Relaxed structures from a DFT study of O on P's site at the In core of the 30° Shockley partial in InP (F-43m)

They can include metastable forms and reference structures, such as a clean host or a free molecule. Learned potentials proposed many of the starting structures, and made any amorphous part.

The defect in the dipole's cell (In288OP287, charge +1), relaxed in r2SCAN:
576
Lattice="22.3452 -20.4671 0.9988 21.172 20.4671 -0.9253 0 0 16.707" pbc="T T T"
P 13.001 9.796 -0.386
In 27.552 7.212 -0.257
P 27.516 9.769 -0.259
In 15.43 10.635 -0.263
In 29.908 10.639 -0.343
P 17.896 6.39 -0.219
P 25.148 6.371 -0.197
In 20.316 7.226 -0.189
P 20.284 9.782 -0.204
In 22.698 10.625 -0.205
P 15.455 13.2 -0.235
P 22.697 13.182 -0.165
In 17.882 14.04 -0.166
In 25.103 14.031 -0.202
In 17.972 3.838 -0.148
In 25.228 3.817 -0.133
P 17.949 16.603 -0.07
P 25.127 16.587 -0.119
In 20.378 17.466 -0.058
In 15.864 0.445 0.042
In 22.968 0.416 0.046
P 13.524 -0.476 0.144
P 18.301 -3.822 0.211
In 20.71 -2.977 0.18
In 13.549 -3.031 0.295
In 28.022 -2.986 0.277
P 30.518 -7.223 0.414
In 11.175 -6.563 0.481
P 11.226 -4.048 0.493
P 8.737 -7.286 0.618
In 32.892 -6.225 0.573
P 32.829 -3.604 0.584
In 6.343 -3.008 0.736
In 35.327 -3.004 0.847
P 6.387 -0.444 0.871
In 4.053 0.466 0.989
P 42.929 -0.44 1.102
P 35.584 -0.43 1.187
In 40.537 0.43 1.172
P 4.404 3.001 1.243
In 33.375 0.732 1.271
In 6.858 3.832 1.306
P 6.92 6.388 1.426
O 31.425 0.187 1.517
In 35.981 3.938 1.452
P 35.976 6.471 1.529
P 9.973 -0.636 1.632
P 33.56 3.188 1.647
In 9.358 7.206 1.627
P 11.893 2.923 1.723
In 31.142 7.282 1.711
P 31.133 9.826 1.732
In 11.787 10.679 1.681
P 14.243 6.386 1.774
P 28.769 6.366 1.828
P 16.65 9.79 1.834
In 26.311 10.62 1.836
In 14.303 3.828 1.852
In 28.843 3.802 1.894
P 21.526 6.376 1.906
In 16.668 7.231 1.859
In 23.937 7.22 1.891
P 23.903 9.777 1.881
In 19.071 10.631 1.884
P 19.087 13.191 1.921
P 26.304 13.177 1.872
In 21.503 14.04 1.933
P 19.188 2.977 1.961
P 26.442 2.958 1.955
In 21.602 3.821 1.973
P 21.56 16.6 2.023
In 23.973 17.464 1.995
P 24.217 -0.439 2.129
In 12.244 0.412 2.147
In 19.359 0.429 2.144
In 26.629 0.404 2.125
In 21.94 -16.615 2.242
P 16.955 -0.423 2.192
P 19.526 -17.478 2.283
P 22.005 -14.058 2.33
In 24.423 -13.207 2.341
In 22 -6.386 2.347
P 21.935 -3.831 2.272
In 17.105 -2.976 2.304
In 24.351 -2.991 2.289
In 17.216 -13.171 2.381
P 17.205 -10.623 2.418
P 24.445 -10.649 2.376
In 19.616 -9.782 2.374
In 26.867 -9.801 2.427
P 19.587 -7.229 2.36
P 26.862 -7.242 2.402
In 14.752 -6.398 2.446
P 14.71 -3.843 2.41
P 29.261 -3.829 2.381
In 29.286 -6.38 2.483
In 9.96 -3.101 2.476
P 31.723 -10.686 2.578
In 12.373 -9.813 2.559
P 12.356 -7.265 2.606
P 34.146 -7.208 2.632
In 7.53 -6.437 2.713
In 31.566 -2.606 2.693
In 36.579 -6.393 2.84
P 7.557 -3.886 2.774
In 7.82 0.429 2.802
P 36.623 -3.821 2.923
In 39.069 -3 3.01
P 2.962 -0.442 3.096
P 39.236 -0.432 3.21
In 0.576 0.434 3.153
In 36.86 0.494 3.292
P 8.133 2.928 3.379
P 37.088 3.03 3.543
In 34.764 7.253 3.645
In 30.469 -0.028 3.691
P 10.583 6.308 3.737
In 10.592 3.725 3.75
In 32.271 3.88 3.765
P 32.353 6.422 3.776
In 12.999 7.215 3.845
P 12.999 9.79 3.789
In 29.92 10.658 3.825
P 30.056 2.687 3.867
In 27.559 7.221 3.913
P 27.525 9.778 3.914
In 15.423 10.641 3.911
P 15.445 13.21 3.936
P 15.528 2.973 3.978
In 17.956 3.819 4.034
In 25.224 3.815 4.028
P 17.887 6.377 3.959
P 25.154 6.372 3.974
In 20.307 7.222 3.989
P 20.283 9.78 3.973
In 22.698 10.629 3.973
P 22.711 13.19 4.01
In 17.872 14.045 4.006
In 25.121 14.046 3.974
P 22.822 2.965 4.066
P 17.929 16.608 4.095
P 25.186 16.609 4.056
In 20.355 17.463 4.115
P 27.915 -0.458 4.173
P 20.597 -0.436 4.217
In 15.666 0.428 4.243
In 22.996 0.413 4.201
P 23.127 -17.476 4.328
In 25.55 -16.613 4.338
In 18.339 -16.605 4.379
P 25.625 -14.058 4.434
In 20.802 -13.199 4.424
P 23.207 -7.242 4.444
P 25.557 -3.853 4.399
P 18.319 -3.838 4.385
In 20.723 -2.988 4.355
In 27.971 -3.008 4.415
P 13.225 -0.433 4.372
P 18.387 -14.049 4.462
In 28.051 -13.213 4.506
P 28.086 -10.652 4.527
P 20.812 -10.643 4.461
In 15.994 -9.801 4.519
In 23.229 -9.798 4.461
P 15.971 -7.25 4.517
In 18.376 -6.392 4.451
In 25.628 -6.407 4.477
In 13.475 -2.984 4.477
P 13.593 -10.671 4.611
In 30.512 -9.804 4.648
P 30.525 -7.235 4.593
P 32.986 -3.793 4.639
In 11.111 -6.357 4.667
In 32.95 -6.357 4.719
P 11.056 -3.766 4.687
P 8.73 -7.258 4.792
In 6.43 -3.001 4.904
In 35.404 -3.021 5.043
P 6.73 -0.441 4.995
In 4.284 0.425 5.132
P 42.839 -0.441 5.267
In 40.448 0.434 5.325
P 35.691 -0.445 5.384
P 4.441 2.979 5.409
In 6.882 3.813 5.465
P 6.93 6.374 5.589
In 35.964 3.929 5.671
P 35.97 6.463 5.732
In 9.362 7.2 5.797
P 11.842 2.888 5.931
P 33.551 3.147 5.862
In 28.859 3.701 5.932
In 31.131 7.266 5.865
P 31.128 9.811 5.891
In 11.796 10.652 5.871
In 33.528 0.658 5.95
In 14.275 3.797 6.041
P 28.779 6.291 5.953
P 14.227 6.362 5.957
In 16.655 7.219 6.034
P 16.642 9.782 6.005
In 26.309 10.612 6.008
P 26.437 2.941 6.106
P 19.195 2.976 6.134
In 21.608 3.818 6.145
P 21.527 6.373 6.08
In 23.938 7.214 6.061
P 23.901 9.771 6.056
In 19.065 10.628 6.056
P 19.085 13.19 6.089
P 26.296 13.167 6.053
In 21.502 14.042 6.102
In 26.624 0.389 6.223
P 21.563 16.603 6.184
In 23.975 17.475 6.15
P 31.371 -0.474 6.268
P 16.975 -0.433 6.289
P 24.208 -0.448 6.294
In 19.373 0.425 6.278
In 21.922 -16.614 6.419
P 19.504 -17.48 6.458
P 21.996 -14.058 6.507
In 24.413 -13.201 6.519
P 19.58 -7.233 6.545
In 21.994 -6.392 6.528
P 14.709 -3.856 6.535
P 21.926 -3.837 6.46
P 29.264 -3.824 6.546
In 17.102 -2.985 6.46
In 24.339 -2.998 6.469
In 17.209 -13.177 6.566
P 17.199 -10.628 6.606
P 24.443 -10.644 6.552
In 19.611 -9.786 6.555
In 26.867 -9.802 6.607
P 26.863 -7.243 6.577
In 14.755 -6.411 6.602
In 12.106 0.404 6.567
In 12.368 -9.829 6.691
P 12.356 -7.281 6.692
In 29.287 -6.384 6.659
In 31.717 -2.993 6.683
P 31.726 -10.694 6.752
P 34.162 -7.245 6.831
In 7.522 -6.453 6.901
In 9.924 -3.101 6.916
In 36.586 -6.404 7.03
P 7.525 -3.906 6.995
P 36.644 -3.835 7.135
In 39.085 -3.008 7.201
P 2.982 -0.428 7.179
In 7.678 0.445 7.228
In 0.583 0.435 7.258
P 39.274 -0.446 7.419
In 36.901 0.457 7.54
P 8.089 2.963 7.582
P 9.931 -0.628 7.741
P 37.092 3.008 7.739
In 34.759 7.301 7.837
In 10.56 3.743 7.948
P 10.573 6.32 7.918
P 32.347 6.484 7.95
In 32.323 3.949 7.978
In 12.997 7.21 8.029
P 13.004 9.781 7.98
In 29.907 10.627 7.992
P 29.99 2.982 8.108
P 17.893 6.39 8.134
P 25.154 6.355 8.143
In 27.568 7.171 8.05
P 27.521 9.737 8.072
P 20.279 9.783 8.148
In 15.43 10.63 8.09
In 22.693 10.625 8.146
P 15.46 13.196 8.116
In 25.098 14.033 8.147
P 15.557 2.98 8.153
P 22.827 2.961 8.24
In 17.972 3.837 8.204
In 25.237 3.799 8.199
In 20.313 7.226 8.163
P 22.692 13.183 8.187
In 17.885 14.039 8.185
P 25.122 16.589 8.233
In 30.122 0.442 8.289
P 17.958 16.6 8.275
In 20.382 17.467 8.292
P 27.757 -0.46 8.367
P 20.562 -0.429 8.396
In 15.865 0.445 8.397
In 22.977 0.408 8.369
P 23.13 -17.478 8.491
In 25.557 -16.618 8.495
In 20.705 -2.981 8.533
P 13.525 -0.478 8.498
In 18.329 -16.61 8.564
P 18.389 -14.054 8.643
P 25.627 -14.062 8.599
In 20.8 -13.202 8.604
P 20.815 -10.645 8.638
In 23.23 -9.799 8.639
P 23.211 -7.243 8.62
In 18.364 -6.383 8.631
P 18.297 -3.827 8.565
P 25.577 -3.847 8.569
In 13.548 -3.033 8.648
In 28.001 -3.005 8.604
In 28.058 -13.227 8.673
P 28.087 -10.663 8.702
In 15.985 -9.784 8.7
P 15.955 -7.23 8.698
In 25.63 -6.402 8.651
P 13.573 -10.616 8.792
In 30.513 -9.813 8.821
P 30.523 -7.24 8.769
In 11.173 -6.569 8.831
P 11.225 -4.053 8.846
P 32.982 -3.782 8.827
In 32.947 -6.361 8.893
P 8.736 -7.296 8.963
In 6.34 -3.008 9.088
In 35.415 -2.943 9.22
P 6.384 -0.444 9.222
In 4.048 0.466 9.338
P 42.934 -0.439 9.435
In 40.541 0.429 9.492
P 35.596 -0.39 9.576
P 4.402 2.999 9.595
In 6.857 3.83 9.66
P 6.918 6.386 9.781
In 35.922 3.901 9.853
P 35.97 6.447 9.898
P 9.972 -0.636 9.985
P 33.519 3.133 10.028
In 9.357 7.202 9.982
P 11.893 2.922 10.078
P 14.242 6.387 10.139
In 31.137 7.302 10.051
P 31.129 9.842 10.075
In 11.791 10.662 10.051
In 14.304 3.829 10.21
In 28.818 3.828 10.221
P 28.763 6.384 10.163
In 16.668 7.23 10.214
In 23.943 7.213 10.232
P 16.648 9.789 10.19
P 23.905 9.771 10.226
In 19.07 10.631 10.239
In 26.314 10.614 10.164
P 26.303 13.172 10.214
P 19.193 2.977 10.311
P 26.429 2.961 10.308
In 21.608 3.817 10.319
P 21.53 6.373 10.254
P 19.084 13.191 10.278
In 21.501 14.041 10.287
P 31.265 -0.47 10.378
P 21.556 16.601 10.379
In 23.97 17.464 10.35
P 16.964 -0.42 10.544
P 24.177 -0.447 10.481
In 12.244 0.411 10.5
In 19.371 0.428 10.494
In 26.571 0.408 10.451
P 19.52 -17.482 10.631
In 21.933 -16.618 10.592
P 21.931 -3.836 10.626
In 24.346 -2.998 10.639
P 22.003 -14.062 10.682
In 17.203 -13.182 10.742
In 24.421 -13.211 10.694
P 24.442 -10.653 10.729
In 19.612 -9.787 10.728
P 19.583 -7.233 10.714
In 21.996 -6.39 10.7
P 29.228 -3.848 10.738
In 17.106 -2.974 10.658
In 33.498 0.668 10.665
P 17.202 -10.631 10.774
In 26.863 -9.811 10.78
P 26.853 -7.252 10.753
In 14.753 -6.396 10.8
In 29.275 -6.406 10.837
P 14.711 -3.84 10.763
In 9.959 -3.101 10.827
In 31.643 -2.97 10.828
P 31.723 -10.69 10.934
In 12.373 -9.807 10.914
P 12.356 -7.26 10.958
P 34.158 -7.229 11.011
In 7.529 -6.439 11.058
P 7.555 -3.888 11.123
In 36.59 -6.407 11.196
In 7.816 0.428 11.155
P 36.654 -3.842 11.286
In 39.099 -3.013 11.371
P 2.96 -0.442 11.447
In 0.571 0.434 11.499
P 39.356 -0.459 11.567
In 36.973 0.386 11.649
P 8.133 2.927 11.733
P 37.097 2.965 11.897
In 34.775 7.285 12.002
In 10.592 3.725 12.105
In 32.373 3.998 12.147
P 10.583 6.31 12.093
P 32.348 6.524 12.135
In 12.996 7.223 12.21
In 27.545 7.256 12.242
P 12.994 9.801 12.169
In 29.92 10.673 12.172
P 15.533 2.974 12.332
P 30.037 2.975 12.298
P 17.892 6.377 12.312
P 25.153 6.376 12.325
In 20.313 7.22 12.34
P 20.288 9.78 12.325
P 27.521 9.806 12.255
In 15.424 10.636 12.27
In 22.704 10.627 12.322
P 15.443 13.201 12.3
In 25.125 14.041 12.322
P 22.82 2.968 12.422
In 17.962 3.819 12.386
In 25.219 3.819 12.388
P 22.713 13.189 12.362
In 17.871 14.037 12.37
P 25.186 16.606 12.408
In 30.131 0.398 12.497
P 17.929 16.598 12.47
In 20.354 17.459 12.478
P 27.749 -0.452 12.578
P 20.601 -0.432 12.577
In 15.672 0.43 12.595
In 22.999 0.418 12.57
P 23.125 -17.477 12.677
In 18.318 -16.619 12.73
In 25.549 -16.614 12.69
P 18.323 -3.833 12.739
P 25.566 -3.846 12.749
In 20.727 -2.985 12.71
P 13.229 -0.429 12.725
P 18.391 -14.059 12.814
P 25.626 -14.057 12.787
In 20.801 -13.203 12.777
P 20.814 -10.645 12.814
In 23.229 -9.797 12.814
P 23.208 -7.24 12.797
In 18.382 -6.386 12.805
In 25.628 -6.402 12.83
In 13.477 -2.979 12.829
In 27.984 -2.998 12.798
In 28.052 -13.21 12.86
P 28.087 -10.648 12.881
In 16.005 -9.787 12.874
P 15.978 -7.238 12.87
P 30.528 -7.225 12.946
P 13.604 -10.643 12.966
In 30.514 -9.799 13.001
In 11.112 -6.348 13.018
P 11.057 -3.758 13.039
P 32.97 -3.727 12.983
P 8.731 -7.245 13.142
In 32.943 -6.315 13.066
In 6.429 -3.003 13.256
P 6.725 -0.442 13.349
In 35.441 -2.984 13.381
In 4.278 0.425 13.486
In 33.601 0.673 13.472
P 42.873 -0.447 13.633
In 40.49 0.43 13.699
P 35.838 -0.472 13.783
P 4.44 2.98 13.762
In 6.881 3.816 13.818
P 6.931 6.379 13.943
In 35.958 3.917 13.998
P 35.987 6.46 14.074
P 33.573 3.125 14.208
In 9.363 7.208 14.15
In 31.132 7.328 14.227
In 11.777 10.709 14.234
P 11.843 2.889 14.284
In 28.794 3.887 14.33
P 14.231 6.363 14.313
P 28.751 6.432 14.327
P 31.129 9.864 14.253
In 14.277 3.798 14.395
P 21.531 6.376 14.435
In 16.659 7.219 14.388
In 23.942 7.219 14.417
P 16.647 9.781 14.363
P 23.904 9.774 14.409
In 19.07 10.625 14.412
In 26.311 10.617 14.364
P 19.088 13.187 14.45
P 26.298 13.171 14.407
P 19.197 2.978 14.489
P 26.427 2.971 14.483
In 21.61 3.821 14.504
In 21.506 14.04 14.457
P 21.565 16.6 14.544
In 23.978 17.472 14.506
P 16.978 -0.43 14.644
P 31.506 -0.361 14.577
In 19.376 0.429 14.636
P 24.197 -0.435 14.685
In 26.597 0.419 14.676
P 19.513 -17.48 14.806
In 21.926 -16.613 14.771
P 21.935 -3.83 14.814
In 17.107 -2.981 14.813
In 24.349 -2.989 14.825
P 22.001 -14.056 14.86
In 17.218 -13.173 14.913
In 24.417 -13.196 14.873
P 24.446 -10.639 14.906
In 19.619 -9.781 14.908
P 19.587 -7.227 14.899
P 26.865 -7.232 14.93
In 22.001 -6.385 14.883
P 14.713 -3.847 14.889
P 29.262 -3.807 14.908
In 12.107 0.406 14.92
P 17.209 -10.623 14.958
In 12.376 -9.804 15.042
In 26.869 -9.793 14.961
P 12.361 -7.26 15.045
In 14.761 -6.399 14.956
In 29.287 -6.372 15.011
In 31.677 -2.893 15.024
P 31.725 -10.682 15.107
P 34.121 -7.167 15.215
In 7.526 -6.451 15.256
P 7.526 -3.905 15.349
In 9.925 -3.099 15.269
In 36.574 -6.408 15.386
P 36.619 -3.847 15.494
P 2.987 -0.431 15.541
In 39.068 -3.008 15.567
In 0.59 0.434 15.629
In 7.677 0.445 15.581
P 39.321 -0.453 15.8
In 36.953 0.451 15.871
P 8.089 2.964 15.934
P 9.931 -0.626 16.095
P 37.116 3.003 16.07
In 34.778 7.325 16.163
In 10.561 3.745 16.3
In 32.355 4.007 16.259
P 10.574 6.324 16.27
P 32.363 6.531 16.298
P 29.994 3.12 16.43
In 12.994 7.221 16.376
In 30.208 0.605 16.54
P 15.558 2.979 16.505
P 22.823 2.968 16.604
P 23.133 -17.477 16.847
In 25.559 -16.615 16.85
P 20.558 -0.425 16.76
P 27.884 -0.421 16.759
In 18.349 -16.608 16.912
P 25.593 -3.822 16.924
P 18.398 -14.051 16.992
P 25.63 -14.058 16.953
In 20.808 -13.196 16.956
In 28.06 -13.22 17.027
P 20.822 -10.639 16.992
In 15.995 -9.773 17.049
In 23.237 -9.789 16.994
P 23.223 -7.231 16.974
In 18.37 -6.377 16.983
In 25.643 -6.383 17.01
P 28.09 -10.654 17.055
P 13.582 -10.596 17.14
P 15.96 -7.221 17.051
In 30.516 -9.798 17.176
